Q: What does DFT-r2SCAN give for TaN [P-62m] (ε-phase structure, in tension along [0001], other stresses relaxed) (remark: past the first instability in r2SCAN)?
A: The minimum acoustic wave modulus ρv_min² (20% strain in tension) is 39.7 GPa, the minimum acoustic wave modulus ρv_min² (22.5% strain in tension) is -6.5 GPa, the minimum acoustic wave modulus ρv_min² (25% strain in tension) is -59.9 GPa and the minimum acoustic wave modulus ρv_min² (27.5% strain in tension) is -28.1 GPa.

Q: What does DFT-r2SCAN give for the recoil ejection of F from the surface of fluorinated rutile SnO2(110), with 4.7 terminal F and 4.7 bridging F per nm² (momentum imparted along the outward normal to the topmost atom, F, held to the surface by 1 F-Sn bond, 1.29 nm² surface cell at 0 K) (remark: not checked against measurements; not converged with the k-mesh)?
A: The frozen-geometry removal energy E_rem of neutral F is 4.36 eV.

Task: estimate the dielectric-dependent r2SCAN hybrid on r2SCAN geometries result for Zr_i at the 90° Shockley partial in elemental silicon [#227] (Burgers vector 1/6⟨112⟩, line along ⟨110⟩, glide plane (111), core structure: glide set, with the single-period reconstruction, one defect per 15.4 Å of line) (remark: the same calculation in r2SCAN missed its lab check; the clean core has a lower form, which was corrected for).
Answer: dislocation binding energy of the defect with charge +1, positive if attractive 1.23 eV

Q: What does DFT-r2SCAN give for Ir on In's site in bixbyite In2O3 [Ia-3] (on the In site with 6 O neighbours at a mean 2.18 Å, net spin 3 μB at charge +3 and 2 μB at charge +2) (remark: one charge would lose its carrier to a band; such barriers missed their lab check, and real ones can be far lower)?
A: The Marcus electron-capture barrier, q = +3 is 0.65 eV.

Task: estimate the DD-PBE0 + transition-state theory with r2SCAN prefactors result for H_i in a-In-Hf-Zn-O (In:Hf:Zn = 3:1:2) (realization no. 6 of the 145-atom cell) (remark: a learned potential made the glass; the activation energy is too high, to judge by measurements on In-Ga-Zn oxides; corrected for the glass's own relaxation).
Answer: log₁₀ D_eff (cm² s⁻¹) at 100 °C, accounting for trapping in charge state -1, with the Fermi level at the conduction-band minimum -26.7, log₁₀ D_eff (cm² s⁻¹) at 200 °C, accounting for trapping in charge state -1, with the Fermi level at the conduction-band minimum -21.2, log₁₀ D_eff (cm² s⁻¹) at 300 °C, accounting for trapping in charge state -1, with the Fermi level at the conduction-band minimum -17.6 and log₁₀ D_eff (cm² s⁻¹) at 400 °C, accounting for trapping in charge state -1, with the Fermi level at the conduction-band minimum -15.1

Task: estimate the LAK on r2SCAN geometries result for an O atom (bonded to 2 Ga and 1 Zn at 1.81 to 1.98 Å) in a-InGaZnO (In:Ga:Zn = 1:4:1) (no defects, quench #3) (remark: such values missed their lab check; a learned potential made the glass).
Answer: ¹⁷O quadrupolar coupling constant C_Q 4.89 MHz

Q: What does PBEsol on r2SCAN geometries give for substitutional Pt on the Ti site in amorphous TiSi (unweighted average over sites) (remark: not checked against measurements; a learned potential made the glass; sites were chosen for an easy hop of the host's atom)?
A: The migration barrier into a neighboring Ti vacancy is 0.68 eV.

Task: estimate the PBEsol ΔSCF on r2SCAN+rVV10 geometries result for a Cl atom (in ClH2Si; bonded to Si, and to Zr of the surface) of the adsorbed product of the step O-H* + SiH2Cl2 → O-SiH2Cl* + HCl on hydroxylated m-ZrO₂(1̄11) slab with 4.5 bridge-bonded OH per nm² of surface (θ = 0.75 nm⁻²) (remark: its lab check passed, but had no case like this; the product may have lower forms).
Answer: EB(Cl 2p3/2) (adsorbate-free surface E_vac = 0, calibrated to one experimental line) 203.40 eV

Q: What does PBEsol on r2SCAN geometries give for vacancy-mediated migration of gallium in hafnium monocarbide [#225] (C-site species + V_C pair, chemical-potential range cut off by elemental precipitation or spontaneous vacancies, stability against other compounds not imposed) (remark: the same calculation in r2SCAN missed its lab check; diffusion in real samples may be far faster)?
A: The Ea for diffusion, equilibrium cv, Hf-rich is 3.12 eV and the Ea for diffusion, equilibrium cv, C-rich is 4.34 eV.

Task: estimate the HISS result for a zinc–hydrogen defect pair (Zn_Al–Hᵢ) in alpha-aluminium oxide [#167] (net spin moment: 1 μB for charge +1, 0 μB for charge 0) (remark: the carrier changes its orbital on the way; from an extrapolated curve; such barriers missed their lab check, and real ones can be far lower).
Answer: classical hole-capture energy barrier from the crossing of the configuration-coordinate curves, initial charge 0 0.03 eV

Task: estimate the r2SCAN with HSE06 band edges result for a gold-for-bismuth substitution (AuBi) in ferroelectric SBT (using elemental reference phases for the atomic chemical potentials) (remark: not checked against measurements).
Answer: E_form (EF at midgap) 3.88 eV and favoured charge state with the Fermi energy at the middle of the band gap 0.00 e

Q: What does DFT-PBEsol give for C_Si at the coincidence interface of tetragonal MoSi₂(110) with elemental Ti(0001) (0.71 nm² of interface per solute atom, supercell with 4:9 surface cells, rotation angle 0.1°, in-plane strains in Ti of 2.8% and 2.5%) (remark: the same calculation in r2SCAN missed its lab check; an idealized interface, with no sites tried inside the Ti; a lower structure may exist; a lower, rearranged form isn't counted; the conductor would break within itself first)?
A: The Rice-Wang change in cleavage work per impurity atom (negative when embrittling), impurity left on the MoSi₂ side of the cleaved interface is 0.72 eV.

Task: estimate the DD-PBE0 on HSE06 geometries result for a tin–copper defect pair (Sn_Si–Cuᵢ) in quartz (silicon dioxide) [#154] (charge 0, spin 1/2, about C1 symmetry, nucleus: Cu with 3 O at 1.97 to 2.05 Å, part of the defect, 3.0 Å from the atom with the most spin) (remark: transition-metal guests' couplings missed their lab check; this charge is never the stable one).
Answer: A_iso(⁶³Cu) -16.8 MHz and dipolar ⁶³Cu hyperfine coupling A_dip (A∥ = A_iso + 2A_dip) -2.62 MHz

Task: estimate the r2SCAN+rVV10 result for a single Au adatom on Ru(0001) under 3% of biaxial compression.
Answer: minimum adatom–Ru distance at the TS of the lowest-barrier hop 2.61 angstrom, height h at the TS of the most favorable hop, above the top atom of the clean surface 2.22 angstrom, Bader partial charge at the lowest-barrier hop's transition state -0.24 e and abs(ms) of the adatom from Hirshfeld partitioning, saddle point of the lowest-barrier hop 0.00 μ_B

Task: estimate the HSE06 on r2SCAN geometries result for an O atom (bonded to 1 Ga and 3 Zn; 3.71 Å from the defect) at an O vacancy with one H 2.3 Å away (charge -1; as H on metal; the missing O was bonded to 1 Ga and 3 Zn; the metals nearest to the vacant site are Zn at 1.3 Å, Ga at 1.5 Å, Zn at 2.0 Å, Zn at 2.4 Å and Zn at 3.5 Å) in Ga-Zn-O in the amorphous phase (Ga:Zn at. ratio 1:5) (remark: such values missed their lab check; a learned potential made the glass; metals trap two of the electrons, and in HSE06 such forms are almost never as stable as charge +1; the sign means little, as η is near 1).
Answer: ¹⁷O quadrupolar coupling constant C_Q -2.18 MHz

Task: estimate the harmonic transition-state theory on r2SCAN+rVV10//rev-vdW-DF2 result for the reaction SiH2Cl2* → SiHCl2* + H* on Ni-terminated δ-Ni2Si(100) (axes b < a < c) precovered with 13.4 Si per nm² (1.05 nm² cell) (remark: the same calculation in rev-vdW-DF2 missed its lab check on clean surfaces' barriers; the surface itself rearranges).
Answer: lg(k_fwd/s⁻¹) at 200 °C 8.4, lg(k_fwd/s⁻¹) at 300 °C 9.0, lg(k_fwd/s⁻¹) at 400 °C 9.5, log10 of the reverse rate constant in s⁻¹ at 300 °C, per site at unit coverages -6.5 and log10 of the fraction of gas-phase collisions with the surface that lead to reaction at 300 °C -3.2